{"compound": "PdAu4Ag4", "space_group": "I4/mmm", "system": "(110) surface, 12.2 Å film", "method": "HSE06", "theoretical E_gap [eV]": 0.0}
{"compound": "Pb3SnS3Se", "space_group": "R3m", "system": "(11-20) surface, 8.4 Å film", "method": "HISS+SOC", "theoretical E_gap [eV]": 1.5}